DFT results

PtPb4 in P4/nbm by LAK → DOS near E_F (about ±0.2 eV) 0.466 states/eV per atom
ordered Zr0.5Ti0.5CoSi2 in Pm, no. 6, +2% isotropic strain within the (100) plane by PBEsol → cell length a 4.928 Å, unit-cell edge length b 3.831 Å, c 5.764 Å, volumetric mass density 5.636 g/cc, mean nearest-neighbour distance 2.425 Å, minimum first-shell coordination distance d_min of Co 2.353 Å
Ba3CoCrO6 in R-3c, no. 167 by PBE+U → cell volume per atom 14.7 Å^3/atom
8H-ZnS, uniaxial strain ∥ [0001]: +4.5% by r²SCAN → ε(0) 8.9 [observed: unstrained ZnS (phase not stated): static permittivity = 8.7 (polycrystal, static (0 Hz))]